Computed values

We ran r²SCAN+D3(BJ)-ATM on LuCuO2 (P63/mmc) and found that its calculated widest DOS gap near the Fermi level E_F is 2.779 eV and its calculated gap between the highest occupied and lowest unoccupied levels is 2.779 eV.